First-principles data

CuCdVO<sub>4</sub> (Cmcm)
functional: r²SCAN
avg. Bader vol. (Cu): 12.8 Å3
avg. Bader vol. (Cd): 13.8 Å3
avg. Bader vol. (V): 7.5 Å3
avg. Bader vol. (O): 13.3 Å3

Ca<sub>4</sub>GeP (P4/mmm)
functional: r²SCAN
avg. Bader vol. (Ca): 16.6 Å3
avg. Bader vol. (Ge): 56.6 Å3
avg. Bader vol. (P): 47.5 Å3

Li<sub>2</sub>Pd<sub>3</sub>Ag<sub>4</sub> (C2/m)
functional: r²SCAN
avg. Bader vol. (Li): 3.4 Å3
avg. Bader vol. (Pd): 19.4 Å3
avg. Bader vol. (Ag): 18.9 Å3

CaLa<sub>2</sub>GeN (P4/mmm)
functional: r²SCAN
avg. Bader vol. (Ca): 14.6 Å3
avg. Bader vol. (La): 24.2 Å3
avg. Bader vol. (Ge): 42.8 Å3
avg. Bader vol. (N): 15.7 Å3

Na2HfSnSe4 (P2/m)
functional: r²SCAN+rVV10
avg. Bader vol. (Na): 9.6 Å3
avg. Bader vol. (Hf): 13.9 Å3
avg. Bader vol. (Sn): 21.9 Å3
avg. Bader vol. (Se): 35.0 Å3

La<sub>3</sub>CoSi<sub>2</sub> (Pnma)
functional: r²SCAN
avg. Bader vol. (La): 25.1 Å3
avg. Bader vol. (Co): 18.3 Å3
avg. Bader vol. (Si): 29.6 Å3

Ta<sub>2</sub>VMn<sub>3</sub> (P4/mmm)
functional: r²SCAN
avg. Bader vol. (Ta): 14.2 Å3
avg. Bader vol. (V): 10.4 Å3
avg. Bader vol. (Mn): 13.7 Å3

KPtNpS<sub>3</sub> (Cmcm)
functional: r²SCAN
avg. Bader vol. (K): 21.0 Å3
avg. Bader vol. (Pt): 21.1 Å3
avg. Bader vol. (Np): 18.4 Å3
avg. Bader vol. (S): 27.5 Å3

RbTlS<sub>5</sub> (Cm)
functional: r²SCAN+rVV10
avg. Bader vol. (Rb): 27.8 Å3
avg. Bader vol. (Tl): 33.2 Å3
avg. Bader vol. (S): 25.7 Å3

K3CeBr6 (P21/c)
functional: r²SCAN+U
avg. Bader vol. (K): 23.0 Å3
avg. Bader vol. (Ce): 21.0 Å3
avg. Bader vol. (Br): 46.5 Å3

Rb<sub>2</sub>ZrO<sub>3</sub> (Cmcm)
functional: r²SCAN
avg. Bader vol. (Rb): 25.7 Å3
avg. Bader vol. (Zr): 11.6 Å3
avg. Bader vol. (O): 18.1 Å3

Ba<sub>3</sub>SrRhO<sub>6</sub> (R-3c)
functional: r²SCAN
avg. Bader vol. (Ba): 23.5 Å3
avg. Bader vol. (Sr): 16.8 Å3
avg. Bader vol. (Rh): 11.1 Å3
avg. Bader vol. (O): 14.2 Å3